[r²SCAN] FeGeS (space group Pmn21): shear modulus = 119 GPa, Young's modulus = 278 GPa
[r²SCAN] ordered Hf0.5Ti0.5O2 (space group Pca21, No. 29), (100)-oriented surface: surface energy = 1.40 J/m²